r2SCAN gives Sc3Se in Cmcm a shear modulus of 48 GPa and a modulus of elasticity of 119 GPa. r2SCAN gives Pd8InGe2 in Immm a shear modulus of 49 GPa and a modulus of elasticity of 134 GPa. r2SCAN predicts that AgInAl4Te8 in C2 has a shear modulus of 17 GPa and a modulus of elasticity of 44 GPa. r2SCAN+rVV10 predicts that Ag2SiTe2Se in Cmc21 has a shear modulus of 13 GPa and a modulus of elasticity of 36 GPa. PBEsol gives MnFe3Al4 in P4/mmm a shear modulus of 106 GPa and a modulus of elasticity of 265 GPa. r2SCAN predicts that Sc6SbS5 in C2/m has a shear modulus of 55 GPa and a modulus of elasticity of 139 GPa. r2SCAN+U predicts that SrCaCuO3 in Imm2 has a shear modulus of 64 GPa and a modulus of elasticity of 163 GPa. r2SCAN+rVV10 gives orthorhombic lanthanum indate a shear modulus of 64 GPa and a modulus of elasticity of 170 GPa. r2SCAN gives InTeS2 in R-3m a shear modulus of 11 GPa and a modulus of elasticity of 32 GPa. r2SCAN+rVV10 predicts that Cu2AlBS4 in I-4 has a shear modulus of 50 GPa and a modulus of elasticity of 129 GPa. r2SCAN+rVV10 predicts that Ag2SiS3 in P21/c has a shear modulus of 15 GPa and a modulus of elasticity of 40 GPa. r2SCAN predicts that AgTe3 in Im-3m has a shear modulus of 23 GPa and a modulus of elasticity of 62 GPa. r2SCAN predicts that Sc3P2 in Pnma has a shear modulus of 64 GPa and a modulus of elasticity of 158 GPa. r2SCAN predicts that La2Y2Rh3 in C2/m has a shear modulus of 11 GPa and a modulus of elasticity of 31 GPa. r2SCAN gives Sc4GeSe2 in Cmcm a shear modulus of 40 GPa and a modulus of elasticity of 103 GPa. r2SCAN gives Sc2Ti3Ge4 in P21/c a shear modulus of 78 GPa and a modulus of elasticity of 191 GPa.